With r2SCAN meta-GGA, we obtain for Rb2Np2O7 (space group Imma) a splitting between the top valence band and the next same-spin band of 0.00 eV and an energy offset to the valence-band maximum of the other spin channel of 0.14 eV.
Calculations on NaPb2CrCl8 (space group P2/m) with r2SCAN+U+rVV10 yield a ΔEf of -1.44 eV per atom.
With r2SCAN meta-GGA, we obtain for Co2Ga (space group I4/mmm) an intraband plasma frequency of 6.77 eV, an RMS Fermi velocity of 5.52 ×10⁵ m/s, an interconnect figure of merit ρλ of 8.49 ×10⁻¹⁶ Ω m², a lowest Drude plasma frequency of 6.69 eV, a highest plasma frequency ωp in any direction of 6.93 eV and an electrical resistivity times electron mean free path (ρ·λ) for transport along the best axis of 7.90 ×10⁻¹⁶ Ω m².
Calculations on Ca2RhP (space group Amm2) with r2SCAN meta-GGA yield a Rh–P nearest-neighbor distance of 2.32 angstrom, a Ca–P nearest-neighbor distance of 2.83 angstrom and a Ca–Rh nearest-neighbor distance of 2.83 angstrom.
With r2SCAN with spin–orbit coupling, we obtain for C4H13Na5O16P2 (space group C2/c) a valence-band spin-splitting energy of 0.00 meV, a spin-splitting coefficient αVB of 0.00 eV Å, an energy separation of the spin-split conduction bands of 0.00 meV and a SOC-induced spin-splitting parameter α (conduction band) of 0.00 eV Å.
With r2SCAN meta-GGA, we obtain for TiNb2Pt (space group P4_2/mmc) a Bader partial charge averaged over Ti sites of 1.07 e, a Bader partial charge averaged over Nb sites of 0.63 e and a Bader partial charge averaged over Pt sites of -2.33 e.
Calculations on Ti3NbFe4 (space group P4/mmm) with r2SCAN meta-GGA yield a C_abs/V of a small sphere in water (400–700 nm) of 12 μm²/μm³ and a C_abs/V of a small sphere in water (700–1350 nm) of 5.8 μm²/μm³.
With r2SCAN meta-GGA, we obtain for NbNiGe (space group I4/mmm) a Ni–Ge nearest-neighbor distance of 2.41 angstrom and a Nb–Ge nearest-neighbor distance of 2.65 angstrom.
With r2SCAN meta-GGA, we obtain for ScZr2Ni3Al3 (space group Amm2) a Sc 3d orbital occupancy per atom of 1.9, a Sc 3d-band center vs. EF (occupied states) of -1.95 eV, a Zr 4d orbital occupancy per atom of 3.1, a Zr 4d-band center vs. EF (occupied states) of -2.29 eV, a Ni 3d orbital occupancy per atom of 8.8 and a Ni 3d-band center vs. EF (occupied states) of -2.26 eV.
With r2SCAN meta-GGA, we obtain for Hf2PdSi2 (space group Immm) a ΔEf of -0.88 eV per atom.
Calculations on KNaBa2(BO3)2 (space group C2/m) with r2SCAN meta-GGA yield a Bader partial charge averaged over K sites of 0.83 e, a Bader partial charge averaged over Na sites of 0.88 e, a Bader partial charge averaged over Ba sites of 1.60 e, a Bader partial charge averaged over B sites of 2.37 e and a Bader partial charge averaged over O sites of -1.61 e.
With r2SCAN+rVV10, we obtain for Cd4TeSe2S (space group I-42m) a stiffness matrix element C11 of 63.8 GPa, a stiffness matrix element C12 of 47.3 GPa, a stiffness matrix element C13 of 47.6 GPa, a stiffness matrix element C33 of 63.3 GPa, a stiffness matrix element C44 of 22.1 GPa and a stiffness matrix element C66 of 21.2 GPa.
With r2SCAN meta-GGA, we obtain for LaY12In3 (space group P4/mmm) a number of electrons outside the atoms per formula unit of 0.24.
Calculations on Na3FeSiO4(CO3) (space group P21/m) with r2SCAN+U yield a Fe 3d orbital occupancy per atom of 5.6, a mean energy of the filled iron 3d states measured from the valence band edge of -5.49 eV, a Si 3p orbital occupancy per atom of 0.9, a mean energy of the filled silicon 3p states measured from the valence band edge of -3.79 eV, a C 2p orbital occupancy per atom of 1.4 and a mean energy of the filled carbon 2p states measured from the valence band edge of -6.12 eV.
With r2SCAN meta-GGA, we obtain for NpIr5P2 (space group Immm) a V/N of 15.5 Å³/atom.
Calculations on Ti5AgSb3 (space group P6_3/mcm) with r2SCAN meta-GGA yield a DOS at the Fermi level (SOC included) of 0.59 per eV per atom.
With r2SCAN+rVV10, we obtain for cadmium phosphorus triselenide (Cd2P2Se6) (space group C2/m) a ΔEf of -0.41 eV per atom.
With r2SCAN meta-GGA, we obtain for VRh2Ir8 (space group C2/m) a bare Drude plasma energy of 5.28 eV, a minimum unscreened ħω_p over polarizations of 5.10 eV, a −ε1/ε2 at 633 nm of 0.59, an opaque-surface solar absorptance α_sol of 22 %, a luminous transmittance T_lum for a 10 nm thin film of 9 % and a spectral extent of optical hyperbolicity of 0.00 eV.
With r2SCAN meta-GGA, we obtain for LaVON (space group P4/nmm) a real permittivity ε′ at 633 nm of 1.8 and an imaginary permittivity ε″ at 633 nm of 7.4.
Calculations on Mn3Pd6Zn (space group P-1) with r2SCAN meta-GGA yield a mean Bader atomic volume of manganese of 11.2 Å³, a mean Bader atomic volume of palladium of 17.0 Å³ and a mean Bader atomic volume of zinc of 11.6 Å³.
With r2SCAN meta-GGA, we obtain for RuAs3O9 (space group P-1) an As–O nearest-neighbor distance of 1.65 angstrom and a Ru–O nearest-neighbor distance of 2.01 angstrom.
With r2SCAN meta-GGA, we obtain for Zr8Al2C3N3 (space group P-3m1) a density of states at the Fermi level of 0.28 per eV per atom.
With r2SCAN meta-GGA, we obtain for LaMnGa4 (space group Pmma) a mean Bader atomic volume of lanthanum of 22.6 Å³, a mean Bader atomic volume of manganese of 14.2 Å³ and a mean Bader atomic volume of gallium of 19.4 Å³.
With r2SCAN meta-GGA, we obtain for MoCrIr6 (space group P4/mmm) a 450 nm reflectance of 67 %, a 550 nm reflectance of 66 %, a 633 nm reflectance of 65 % and a 650 nm reflectance of 65 %.
Calculations on BiRe3O12 (space group R3c) with r2SCAN meta-GGA yield a Bader partial charge averaged over Bi sites of 2.21 e, a Bader partial charge averaged over Re sites of 2.94 e and a Bader partial charge averaged over O sites of -0.92 e.
With r2SCAN+rVV10, we obtain for Na2SrBr4 (space group Imma) an EFG Vzz (Sr) of -2.18 ×10²¹ V/m², a η of the EFG at Sr of 0.72, an absolute value of the nuclear quadrupole coupling constant of strontium of 16.1 MHz and a highest nuclear quadrupole resonance frequency of strontium of 2.57 MHz.
With r2SCAN meta-GGA, we obtain for TlBi3O4Br2 (space group Amm2) a hole eff. mass (a direction) of 1.1 m0, a b-axis hole mass mh,b of 1.7 m0 and a hole eff. mass (c direction) of 33 m0.
With r2SCAN meta-GGA, we obtain for Y11Mg9Ni4 (space group Cmmm) an EFG Vzz (Ni) of 5.27 ×10²¹ V/m², a η of the EFG at Ni of 0.69, an absolute value of the nuclear quadrupole coupling constant of nickel of 20.7 MHz and a highest nuclear quadrupole resonance frequency of nickel of 11.1 MHz.
With r2SCAN meta-GGA, we obtain for Y6SnAs2S3 (space group C2/m) a density of states at the Fermi level of 0.31 per eV per atom.
With HSE06 hybrid DFT, we obtain for Ba2InF8 (space group C2/m) a calculated minimum direct band gap of 1.93 eV.
Calculations on YBi3S6 (space group P2_1/m) with r2SCAN+rVV10 yield an EFG Vzz (Y) of 1.81 ×10²¹ V/m² and a η of the EFG at Y of 0.71.
With r2SCAN meta-GGA, we obtain for IrZn13 (space group C2/m) a stiffness matrix element C11 of 177 GPa, a stiffness matrix element C12 of 91.8 GPa, a stiffness matrix element C13 of 75.6 GPa, a stiffness matrix element C22 of 135 GPa, a stiffness matrix element C23 of 81.4 GPa and a stiffness matrix element C33 of 176 GPa.